DFT results

| Compound | Symmetry | Case | Theory | Remark | Result |
|---|---|---|---|---|---|
| Pd$_5$Ir$_4$ | I4/mmm, tetragonal | - | r2SCAN meta-GGA | - | volume 14.9 Å³/atom |
| PtCo$_4$Nb | F-43m, cubic | - | DFT (PBEsol) | - | density of states within about 0.2 eV of the Fermi level 1.704 states/eV per atom; spin polarisation near the Fermi level -64.58 %; shear modulus (Hill average) 103.4 GPa; Young's modulus (Hill average) 269.9 GPa; elastic constant C11 368.6 GPa; elastic constant C12 161.5 GPa |
| InAg$_2$AsS$_4$ | Aem2, orthorhombic | - | DFT (PBEsol) | - | formation energy -0.20 eV/atom |
| Ag$_4$Ni | Immm, orthorhombic | - | HSE06 hybrid DFT | - | density of states within about 0.2 eV of the Fermi level 0.294 states/eV per atom |
| Al$_7$Ni$_2$Nb$_2$Ta | Cm, monoclinic | +3% uniaxial strain parallel to [010] | r2SCAN meta-GGA | - | longest distance from Al to its first shell of neighbours 3.021 Å; mean transverse strain -0.649 % |
| Al$_3$Sb$_2$As | Cmcm, orthorhombic | +2.4% uniaxial strain parallel to [001] | r2SCAN meta-GGA | - | lattice constant a 12.02 Å; lattice constant b 6.874 Å; lattice constant c 6.353 Å; density 5.055 g/cm³; mean distance to the nearest neighbour 2.708 Å; shortest distance from As to its first shell of neighbours 2.611 Å |
| Ti$_2$NbSSe$_5$ | P3m1, trigonal | - | r²SCAN+rVV10 | - | volume 21.6 Å³/atom |
| ZrP$_2$O$_6$H$_2$ | P-3m1, trigonal | biaxial ε$_∥$ = +1.6%, (0001) plane | HSE06+D3 | doubtful | hole mass (harmonic mean over directions) 1.904 m_e |